Calculated properties

tetragonal Zn₂TiO₄ (zinc orthotitanate) (space group P4₃22, no. 95), As_Zn defect (6-fold site), 1 out of 8 | r2SCAN+D3(BJ)-ATM | M_tot per cell 1 μ_B | highest spin moment of any atom 0.416 μ_B
orthorhombic PbO₂ (lead dioxide) (space group Pnma, no. 62), Na_Pb defect, 1 out of 8 | HSE06 (remark: doubtful: the cell isn't fully relaxed) | density of states N(E) averaged over approximately EF ± 0.4 eV 0.346 states/eV per atom